Task: estimate the r2SCAN molecular dynamics result for the recoil ejection of N from the surface of (111)-oriented copper with 13.7 × 10¹⁴ nitrogen atoms/cm² added to its bare surface (individual trajectory of nitrogen recoiling perpendicularly outward from the very top of the slab, initial kinetic energy 6.271 eV, 4 N–Cu bonds to the surface, 0 K, 0.66 nm² cell) (remark: may be off, as the trajectory didn't conserve energy well).
Answer: normal component of the N kinetic energy after 5.93 fs 5.36 eV, normal component of the N kinetic energy after 12.76 fs 3.43 eV, normal component of the N kinetic energy after 20.07 fs 1.86 eV, normal component of the N kinetic energy after 32.52 fs 0.87 eV, normal component of the N kinetic energy after 48.82 fs 0.51 eV and normal component of the N kinetic energy after 71.28 fs 0.36 eV